We ran HSE06 ΔSCF on r2SCAN+rVV10 geometries on a surface Zr atom (bonded to 6 O, and to O of the adsorbate; 1.1 Å below the adsorbate-free surface's top heavy atom) beside the adsorbed product of the step O-H* + Ti(OiPr)4 → O-Ti(OiPr)3* + iPrOH on hydroxylated monoclinic ZrO₂(001) surface (7.5 bridging OH/nm²) (coverage 0.93 per nm²) (remark: its lab check passed, but had no case like this; its calibration, in a metal, may not carry over; the product may have lower forms; less sure for a transition metal in a compound) and found that its binding energy Eb of the zirconium 3d5/2 level with respect to the vacuum level of the surface without adsorbates (calibrated to one measured line) is 186.56 eV.